{"compound": "NpSbTe", "space_group": "P4/nmm", "method": "DFT (r2SCAN)", "remark": "the magnetic order is undecided", "maximum on-site magnetic moment [Bohr magnetons]": 3.83, "μ0M [T]": 0.00, "absolute value of the spin polarization at EF [%]": 0.0, "ferromagnetic stabilization energy relative to the lowest competing magnetic order [meV per magnetic atom]": -3}
{"compound": "TiZn", "space_group": "P4/mmm, #123", "method": "DFT (r2SCAN)", "maximum on-site magnetic moment [Bohr magnetons]": 0.76, "μ0M [T]": 0.00, "absolute value of the spin polarization at EF [%]": 0.0, "ferromagnetic stabilization energy relative to the lowest competing magnetic order [meV per magnetic atom]": -5.7}
{"compound": "Sr₂CrNpO₆", "space_group": "I4/m, #87", "method": "r²SCAN+U", "maximum on-site magnetic moment [Bohr magnetons]": 2.41, "μ0M [T]": 0.00, "ferromagnetic stabilization energy relative to the lowest competing magnetic order [meV per magnetic atom]": -10}
{"compound": "TbNi₃CuSn", "space_group": "R3m, #160", "method": "DFT (r2SCAN)", "remark": "4f moments left out; the magnetic order is undecided", "maximum on-site magnetic moment [Bohr magnetons]": 0.12, "μ0M [T]": 0.04, "absolute value of the spin polarization at EF [%]": 2, "ferromagnetic stabilization energy relative to the lowest competing magnetic order [meV per magnetic atom]": 0.0}
{"compound": "GdOCl", "space_group": "R-3m", "method": "DFT (r2SCAN)", "maximum on-site magnetic moment [Bohr magnetons]": 6.86, "μ0M [T]": 0.00, "ferromagnetic stabilization energy relative to the lowest competing magnetic order [meV per magnetic atom]": -4}
{"compound": "K2NiF4-type Ba2RuO4", "space_group": "I4/mmm", "method": "r²SCAN+rVV10", "remark": "the magnetic order is undecided", "maximum on-site magnetic moment [Bohr magnetons]": 1.12, "μ0M [T]": 0.22, "absolute value of the spin polarization at EF [%]": 92, "ferromagnetic stabilization energy relative to the lowest competing magnetic order [meV per magnetic atom]": 2}
{"compound": "TiOCl", "space_group": "Pmmn", "method": "r²SCAN+D4", "maximum on-site magnetic moment [Bohr magnetons]": 0.65, "μ0M [T]": 0.00, "ferromagnetic stabilization energy relative to the lowest competing magnetic order [meV per magnetic atom]": -24.6}
{"compound": "LaNi₂", "space_group": "P6/mmm, #191", "method": "DFT (r2SCAN)", "maximum on-site magnetic moment [Bohr magnetons]": 0.42, "μ0M [T]": 0.00, "absolute value of the spin polarization at EF [%]": 0.0, "ferromagnetic stabilization energy relative to the lowest competing magnetic order [meV per magnetic atom]": -6}
{"compound": "CrOF", "space_group": "P21/m", "method": "r²SCAN+U+rVV10", "maximum on-site magnetic moment [Bohr magnetons]": 2.42, "μ0M [T]": 1.03, "ferromagnetic stabilization energy relative to the lowest competing magnetic order [meV per magnetic atom]": 1}
{"compound": "GdCu₂Sn₂", "space_group": "P4/nmm, #129", "method": "DFT (r2SCAN)", "maximum on-site magnetic moment [Bohr magnetons]": 7.15, "μ0M [T]": 0.00, "absolute value of the spin polarization at EF [%]": 0.0, "ferromagnetic stabilization energy relative to the lowest competing magnetic order [meV per magnetic atom]": -12}
{"compound": "BaAuGe", "space_group": "P6₃/mmc, #194", "method": "DFT (r2SCAN)", "remark": "the magnetic order is undecided", "maximum on-site magnetic moment [Bohr magnetons]": 0.04, "μ0M [T]": 0.02, "absolute value of the spin polarization at EF [%]": 18}
{"compound": "Co2TaSn", "space_group": "Fm-3m", "method": "DFT (PBEsol)", "maximum on-site magnetic moment [Bohr magnetons]": 0.69, "μ0M [T]": 0.00, "absolute value of the spin polarization at EF [%]": 0.0, "ferromagnetic stabilization energy relative to the lowest competing magnetic order [meV per magnetic atom]": -7}